Calculated properties

formula; space group; functional; result
Dy2B4C; Immm; DFT (r2SCAN); "EFG Vzz (C) -2.01 ×10²¹ V/m²; asymmetry parameter of the electric field gradient at C 0.73"
BiAgSrS3; No. 11; r2SCAN+rVV10; "EFG Vzz (Ag) 4.74 ×10²¹ V/m²; asymmetry parameter of the electric field gradient at Ag 0.09; EFG Vzz (Sr) 2.86 ×10²¹ V/m²; asymmetry parameter of the electric field gradient at Sr 0.05; unsigned quadrupole coupling constant (QCC) of Sr 21.1 MHz; highest zero-field quadrupole resonance frequency of the Sr nuclei 3.52 MHz"
YBa2F8; No. 12; DFT (r2SCAN); "EFG Vzz (Ba) -8.09 ×10²¹ V/m²; asymmetry parameter of the electric field gradient at Ba 0.78; unsigned quadrupole coupling constant (QCC) of Ba 46.1 MHz; highest zero-field quadrupole resonance frequency of the Ba nuclei 25.3 MHz; EFG Vzz (Y) 9.92 ×10²¹ V/m²; asymmetry parameter of the electric field gradient at Y 0.34"
PdVTa; No. 129; DFT (r2SCAN); "EFG Vzz (Ta) 3.80 ×10²¹ V/m²; asymmetry parameter of the electric field gradient at Ta 0.00; unsigned quadrupole coupling constant (QCC) of Ta 291 MHz; highest zero-field quadrupole resonance frequency of the Ta nuclei 62.4 MHz; EFG Vzz (V) 1.37 ×10²¹ V/m²; asymmetry parameter of the electric field gradient at V 0.00"
V6BaS8; No. 148; DFT (r2SCAN); "EFG Vzz (Ba) -9.64 ×10²¹ V/m²; asymmetry parameter of the electric field gradient at Ba 0.00; unsigned quadrupole coupling constant (QCC) of Ba 55.0 MHz; highest zero-field quadrupole resonance frequency of the Ba nuclei 27.5 MHz; EFG Vzz (V) -3.73 ×10²¹ V/m²; asymmetry parameter of the electric field gradient at V 0.60"
Nb2FeS4; No. 164; r2SCAN+rVV10; "EFG Vzz (Nb) -1.85 ×10²¹ V/m²; asymmetry parameter of the electric field gradient at Nb 0.00; unsigned quadrupole coupling constant (QCC) of Nb 14.3 MHz; highest zero-field quadrupole resonance frequency of the Nb nuclei 2.38 MHz"
Mg3Al2Si3O12; Ia-3d; DFT (r2SCAN); "EFG Vzz (Mg) -1.09 ×10²¹ V/m²; asymmetry parameter of the electric field gradient at Mg 0.45; unsigned quadrupole coupling constant (QCC) of Mg 5.26 MHz; highest zero-field quadrupole resonance frequency of the Mg nuclei 1.52 MHz; EFG Vzz (Al) 0.28 ×10²¹ V/m²; asymmetry parameter of the electric field gradient at Al 0.00"
Zr6TiAs2; P-62m; DFT (r2SCAN); "EFG Vzz (Ti) 0.69 ×10²¹ V/m²; asymmetry parameter of the electric field gradient at Ti 0.00; unsigned quadrupole coupling constant (QCC) of Ti 4.12 MHz; highest zero-field quadrupole resonance frequency of the Ti nuclei 0.882 MHz; EFG Vzz (As) 2.05 ×10²¹ V/m²; asymmetry parameter of the electric field gradient at As 0.00"
BaMg2Se3; Immm; r2SCAN+rVV10; "EFG Vzz (Ba) 2.42 ×10²¹ V/m²; asymmetry parameter of the electric field gradient at Ba 0.44; unsigned quadrupole coupling constant (QCC) of Ba 13.8 MHz; highest zero-field quadrupole resonance frequency of the Ba nuclei 7.12 MHz; EFG Vzz (Mg) -0.52 ×10²¹ V/m²; asymmetry parameter of the electric field gradient at Mg 0.07"
NaKCsAs; No. 164; r2SCAN+rVV10; "EFG Vzz (Cs) -0.39 ×10²¹ V/m²; asymmetry parameter of the electric field gradient at Cs 0.00; unsigned quadrupole coupling constant (QCC) of Cs 0.033 MHz; highest zero-field quadrupole resonance frequency of the Cs nuclei 0.007 MHz; EFG Vzz (K) -0.75 ×10²¹ V/m²; asymmetry parameter of the electric field gradient at K 0.00"
SnAlSr2Te5; No. 36; r2SCAN+rVV10; "EFG Vzz (Al) -0.85 ×10²¹ V/m²; asymmetry parameter of the electric field gradient at Al 0.83; unsigned quadrupole coupling constant (QCC) of Al 3.02 MHz; highest zero-field quadrupole resonance frequency of the Al nuclei 0.821 MHz; EFG Vzz (Sn) -3.52 ×10²¹ V/m²; asymmetry parameter of the electric field gradient at Sn 0.66"
NbNpBa2O6; No. 12; r2SCAN+U; "EFG Vzz (Ba) -4.74 ×10²¹ V/m²; asymmetry parameter of the electric field gradient at Ba 0.89; unsigned quadrupole coupling constant (QCC) of Ba 27.1 MHz; highest zero-field quadrupole resonance frequency of the Ba nuclei 15.2 MHz; EFG Vzz (Nb) 0.99 ×10²¹ V/m²; asymmetry parameter of the electric field gradient at Nb 0.93"